First-principles data

MnAuAl2 (P4/mmm, #123); r2SCAN; ε′(633 nm): -3.6; imaginary part of the dielectric function at 633 nm: 18
TbRhSb (Pnma, #62); r2SCAN; Rh–Sb nearest-neighbor distance: 2.65 Å; Tb–Rh nearest-neighbor distance: 3.08 Å
Sr4PdIn3 (Pmm2, #25); r2SCAN; interband part of Im ε(ω) at a photon energy of 0.5 eV: 34; interband part of Im ε(ω) at a photon energy of 0.75 eV: 33; interband part of Im ε(ω) at a photon energy of 1 eV: 26; interband part of Im ε(ω) at a photon energy of 1.25 eV: 16; interband part of Im ε(ω) at a photon energy of 1.5 eV: 19; interband part of Im ε(ω) at a photon energy of 2 eV: 10
La5PSe4 (I4/mmm, #139); r²SCAN+rVV10; ⟨V_Bader⟩(La): 23.2 Å3; ⟨V_Bader⟩(P): 33.0 Å3; ⟨V_Bader⟩(Se): 32.7 Å3
NiPd3Au2 (Cmmm, #65); r2SCAN; Ni–Pd nearest-neighbor distance: 2.61 Å; Pd–Au nearest-neighbor distance: 2.69 Å; minimum Au–Au interatomic distance: 2.81 Å
K3LaSb2O6 (P-3m1, #164); r2SCAN; formation enthalpy: -2.15 eV atom⁻¹
Tl5PaS5 (C2/m); r²SCAN+rVV10; electron effective mass along the b axis: 0.75 mₑ; conduction-band effective mass at 4° from the c axis: 1.1 mₑ; conduction-band effective mass 4° off the bc-plane normal: 2.0 mₑ
GeSeCl2 (Pnna, #52); r²SCAN+rVV10; formation enthalpy: -0.82 eV atom⁻¹